r²SCAN+rVV10//rev-vdW-DF2 run on the reaction N2H4* + Cl* → NH2NH* + HCl* on Rh(111) precovered with 4.0 Cl per nm², 1.01 nm² cell (remark: the same calculation in rev-vdW-DF2 missed its lab check on clean surfaces' barriers; an adsorbed state may be short-lived; the slab's lower magnetic state isn't used) finished: reverse activation barrier from the separately adsorbed products = 0.26 eV
optB88-vdW//rev-vdW-DF2 run on the reaction BF2* → BF* + F* on Mo(321) precovered with 23.4 B per nm², 1.11 nm² cell (remark: the same calculation in rev-vdW-DF2 missed its lab check on clean surfaces' barriers; the surface itself rearranges; the layer rearranges into a lower form than its reference; the layer has a lower arrangement that the search missed; the barrier may be too high, as the path starts above the reactants' lowest state) finished: reverse activation barrier from the separately adsorbed products = 1.11 eV
rev-vdW-DF2 run on conversion of Ru(PF₃)* to PF₃* and Ru* on the phosphorus-covered (5.9 atoms/nm²) (0001) face of ruthenium, supercell area of 1.02 nm² (remark: this method missed its lab check on clean surfaces' barriers; the surface itself rearranges; an adsorbed state may be short-lived; the barrier may be too low, as DFT didn't follow the whole path) finished: reverse activation barrier from the separately adsorbed products = 1.20 eV
RPBE//rev-vdW-DF2 run on hydrogen transfer to the surface (SiH₃Cl* → SiH₂Cl* + H*) on Si-terminated C54-TiSi₂(111) with an initial Ti adatom density of 17.6 nm⁻², supercell area of 1.36 nm² (remark: the program warned about an electronic state; an adsorbed state may be short-lived; the path may rise further; only an estimate, as no saddle converged; a reactant or product has no intact minimum; further bonds break past the saddle) finished: reverse activation barrier from the separately adsorbed products = 2.69 eV